Calculated properties

* tetragonal CsMn2P2 (space group I4/mmm): GGA-PBEsol formation energy per atom -0.52 eV per atom
* trigonal CGeSi2 (space group P3m1): GGA-PBE formation energy per atom 0.39 eV per atom